Calculated properties

the reaction Co(tmeda)Cl2* → Co(tmeda)Cl* + Cl* on Si-terminated CoSi2(111) precovered with 5.4 CH3 per nm², 1.49 nm² cell, tmeda: tetramethylethylenediamine by RPBE//rev-vdW-DF2 (remark: the surface itself rearranges; the barrier may be too low, as DFT didn't follow the whole path; the top lies below the separated reactants or products) -> intrinsic activation energy of the surface step, from the adsorbed reactant -0.10 eV
interstitial H atom near the interface of a Si3N4 layer on Si(001), 0.4 Å deep in the amorphous Si3N4 measured from interface #1, number of bonds: 1 to N for charge +1 e, 1 to Si for charge -1 e by r²SCAN (remark: one site in one model; its depth differs with its charge; the same calculation in HSE06 missed its lab check) -> E_t − E_v (+1/-1), Si 0.70 eV
bare Cu2O(111), reaction InMe3 → InMe2* + Me* (dissociative adsorption), A_cell = 1.24 nm² by RPBE//r2SCAN+rVV10 (remark: not checked against measurements; the reference surface relaxed to a lower form; the surface rearranged as it relaxed) -> final-state energy referenced to the separated reactants -0.62 eV
SiO2/GaN system (polar GaN orientations), Ga atom (bonded to 3 N at 1.93 to 1.99 Å and 1 O at 1.96 Å; bonded to the added O; 0.8 Å into the GaN from the interface at the Ga face (0001) of GaN) at a Ga dangling bond (backed by three N) with added O (charge -1; 0.2 Å into the GaN from the interface at the Ga face (0001) of GaN) in a stack by PBEsol ΔSCF on HSE06 geometries (remark: atoms' shifts narrowly missed their lab check; one small model of the interface) -> defect-induced shift in the Ga 2p binding energy of the same atom 0.09 eV, initial-state part of the defect-induced Ga 2p BE shift (same atom, with vs. without the defect) -0.08 eV, final-state contribution to the Ga 2p core-level shift relative to the same atom without the defect 0.17 eV
HfO2/SiO2/Si(110), interstitial H (charge -1; 3.7 Å into the amorphous HfO2 from the SiO2/HfO2 interface nearest the channel's lower face; nearest its centre are H at 0.0 Å, Hf at 2.0 Å and Hf at 2.1 Å) in a stack by PBEsol on HSE06 geometries (remark: atoms' shifts narrowly missed their lab check; one small model of the interface; includes a wider rearrangement of the stack) -> initial-state Hf 4f binding energy shift due to the defect, for a single atom 2.0 Å from the defect centre 0.28 eV, initial-state Hf 4f binding energy shift due to the defect, for a single atom 2.1 Å from the defect centre -0.29 eV, initial-state O 1s binding energy shift due to the defect, for a single atom 2.4 Å from the defect centre -0.14 eV, initial-state O 1s binding energy shift due to the defect, for a single atom 2.5 Å from the defect centre -0.23 eV, initial-state O 1s binding energy shift due to the defect, for a single atom 2.6 Å from the defect centre 0.10 eV, initial-state contribution to the defect-induced O 1s binding-energy shift ΔE_B of an individual atom 2.7 Å from the defect center (algebraically lower of 2 distinct shifts at that distance) -0.16 eV
θ-Al2O3, Si incorporated on the Al sublattice, charge 0, spin 1/2, on the Al site with 4 O at a mean 1.77 Å, about C1 symmetry, nucleus: Si with 4 O at 1.69 to 1.75 Å, part of the defect and with the most spin by HSE (remark: this charge is never the stable one; the isotropic part lacks core polarization) -> Si-29 contact hyperfine constant -632 MHz, anisotropic ²⁹Si hyperfine constant b (A∥ = a + 2b) -35.5 MHz
ordered Mg0.5Zn0.5Se in P-4m2, Au at an interstitial site, ordered alloy by r2SCAN+rVV10 with HSE06 band edges (remark: a lower state may be missing; spin-orbit coupling matters here, and is left out; less sure for a partly filled d or f shell; the host's gap may be too narrow) -> charge-state transition level (+/-) referenced to the VBM 2.35 eV, charge-state transition level (+/-) under the CBM 0.59 eV
indium gallium oxide (amorphous, 1 In per 2 Ga), O atom (bonded to 1 In and 2 Ga; 3.52 Å from the defect) at interstitial H (charge -1; as H on metal; nearest metals Ga at 1.5 Å, Ga at 2.5 Å, Ga at 3.0 Å, Ga at 3.1 Å and Ga at 3.3 Å) by r²SCAN (remark: such values missed their lab check; a learned potential made the glass; usually not the lowest form at this charge) -> ¹⁷O quadrupole coupling constant (C_Q) 6.38 MHz, EFG asymmetry parameter η 0.27